First-principles data

## FeSi-type PdAl, point defect As_Pd, 1 in 16
PBEsol results
electronic density of states near the Fermi level (within about 0.4 eV): 0.224 states/eV per atom

## ordered CsZn₃.₅Cd₀.₅PAs₂ [No. 42]
N12 results
electronic density of states near the Fermi level (within about 0.4 eV): 0.100 states/eV per atom
excess enthalpy over a mechanical mixture of P4/mmm CsZn₄PAs₂ and P4/mmm CsCd₄PAs₂: 12.22 meV/atom

## ZrPdAs [No. 157], point defect Nb_Zr, 1 in 9
r²SCAN+SOC results
electronic density of states near the Fermi level (within about 0.4 eV): 0.568 states/eV per atom

## NbRhCoGa [No. 119]
HSE06 results
electronic density of states near the Fermi level (within about 0.4 eV): 0.160 states/eV per atom